crystal; space group; system; method; result; observed
beta-V₂O₅; #11; -; rVV10; E_form -2.4 eV/atom; V2O5 (Pmmn): formation enthalpy -1550.2 kJ/mol (298 K)
Rb₄IrO₄; #12; -; DFT-LDA; net magnetization 0.3 μ_B/atom; -
ordered Ga₀.₇₅Al₀.₂₅P; #115; +1.5% biaxial strain in (001), no Poisson relaxation; hybrid DFT (HSE06); calculated energy band gap 2.2 eV; -
In₄NAs₂P; #160; -; PET-OMAD-S (machine-learned potential); B0 66 GPa; -
Ba₄Cd; #87; -; DFT (r2SCAN); "theoretical density 4.085 g/cm³; mean NN distance 3.621 angstrom; lattice parameter a 11.14 angstrom; unit-cell parameter c 4.333 angstrom; mean bond length between the Cd site and its 8 nearest neighbours 3.621 angstrom"; -
Ga2AlBAs4; I-42m; -; DFT (PBEsol); calculated energy band gap 0.9 eV; -
K2SnCd2Te4; C2/m; -; PET-OMat-S (machine-learned potential); E_form -0.6 eV/atom; -
Co2N; Pnnm; +5.4% shear strain between [001] and [100]; DFT (PBEsol); lowest optical phonon frequency at Γ (imaginary shown as negative) 113.4 cm⁻¹; -